DFT results

According to MS-B86bl, BeMg3Te4 (space group I-42m) has a harmonic mean of the directional hole effective masses of 0.427 m_e. According to DFT-LDA, lutetium tantalum oxide (LuTaO₄) (space group I4̄m2, #119) has a harmonic mean of the directional hole effective masses of 2.533 m_e. According to DFT (PBEsol), NaPS₂ (space group C2/c, #15) has a harmonic mean of the directional hole effective masses of 1.238 m_e. According to optB88-vdW, TaGaSCl4 (space group C2) has a harmonic mean of the directional hole effective masses of 0.691 m_e. According to DFT (PBEsol), K₄Na₂PAs (space group P6̄m2, #187) has a harmonic mean of the directional hole effective masses of 0.741 m_e, a shear modulus (VRH average) of 11.26 GPa, an isotropic Young's modulus in the Voigt–Reuss–Hill (VRH) scheme of 27.90 GPa, a c11 of 36.31 GPa and a c12 of 12.07 GPa. At the BLYP level, Na3AuTe2 (space group R-3c) shows a harmonic mean of the directional hole effective masses of 0.825 m_e. According to DFT (PBEsol), BaLa2Se4 (space group Fd-3m) has a harmonic mean of the directional hole effective masses of 0.857 m_e, a shear modulus (VRH average) of 5.39 GPa, an isotropic Young's modulus in the Voigt–Reuss–Hill (VRH) scheme of 15.51 GPa, a c11 of 44.06 GPa and a c12 of 41.72 GPa. At the OFR2 level, SrCaLaTaO₆ (space group Cm, #8) shows a harmonic mean of the directional hole effective masses of 3.791 m_e. At the DFT (PBEsol) level, Pb₃SSeTe (space group P3m1, #156) (remark: doubtful) shows a harmonic mean of the directional hole effective masses of 0.104 m_e. According to DFT (PBEsol), lead cadmium sulfide (PbCd₅S₆) (space group R3, #146) has a harmonic mean of the directional hole effective masses of 1.301 m_e, a shear modulus (VRH average) of 11.55 GPa, an isotropic Young's modulus in the Voigt–Reuss–Hill (VRH) scheme of 32.21 GPa, a c11 of 72.44 GPa and a c12 of 50.55 GPa. At the TASK level, NaBaCaAgBr₆ (space group R3, #146) (remark: doubtful) shows a harmonic mean of the directional hole effective masses of 3.433 m_e. At the vdW-DF3-opt1 level, Ga3AlBP5 (space group R3m) shows a harmonic mean of the directional hole effective masses of 0.246 m_e. At the DFT-LDA level, Ge4STe3 (space group C2/m) (remark: doubtful: the gap is so narrow that the bands may be inverted) shows a harmonic mean of the directional hole effective masses of 0.096 m_e. At the DFT (r2SCAN) level, LiScSTe (space group P3m1, #156) shows a harmonic mean of the directional hole effective masses of 0.338 m_e. At the DFT (r2SCAN) level, GaAlBSbP₂ (space group C2, #5) shows a harmonic mean of the directional hole effective masses of 0.231 m_e, a frequency of the highest optical mode at Γ in the computed cell of 609.7 cm^-1 and an excess enthalpy over a mechanical mixture of Imm2 GaAlBP₃ and Imm2 GaAlBSb₃ of 84.62 meV per atom. At the HSE03 level, Al₂Ga₂PAsSb₂ (space group Amm2, #38) shows a harmonic mean of the directional hole effective masses of 0.181 m_e and an excess enthalpy over a mechanical mixture of Amm2 Ga₄PAsSb₂ and Amm2 Al₄PAsSb₂ of 2.958 meV per atom.